Simulation summary

HSE06 gives a chlorine substitutional on sulfur (next to 1 Hg and 3 Zn) in trigonal Cd2HgZn3S6 [P3m1] (1 of 18 replaced) a calculated maximum bandgap in the neighbourhood of the Fermi energy of 1.585 eV and a calculated electronic gap between occupied and empty levels of 0.000 eV.
HSE06 gives an iron substitutional on nickel in tetragonal nickel orthogermanate [I4_1/amd] (1 of 8 replaced) (remark: doubtful) a calculated maximum bandgap in the neighbourhood of the Fermi energy of 1.938 eV.
BEEF-vdW gives a zinc substitutional on vanadium in orthorhombic MgVO3 [Cmcm] (with 12.5% zinc) a calculated maximum bandgap in the neighbourhood of the Fermi energy of 0.560 eV and a calculated electronic gap between occupied and empty levels of 0.000 eV.
HSE06 predicts that monoclinic Rb2CaBr4 [C2/m] has a calculated maximum bandgap in the neighbourhood of the Fermi energy of 5.323 eV and a calculated electronic gap between occupied and empty levels of 5.323 eV.